Calculated properties

crystal	symmetry	method	remark	magnetic moment per atom [μB/atom]
K3SbSe3	R3c	r2SCAN meta-GGA	-	0.00
Mn4SbI5	P-1	r²SCAN+U	-	0.00
W2Ho3B10	P2/m	DFT (PBE)	4f moments left out	0.00
OsCoF6	P-1	r²SCAN+U	-	0.00
Ni12Na2As7	P-6	r2SCAN meta-GGA	-	0.00
Ru7B3	P6_3mc	r2SCAN meta-GGA	-	0.00
WCsOF5	I4mm	HSE06+D3	-	0.00
GaTlCs2F6	Fm-3m	r²SCAN+rVV10	-	0.00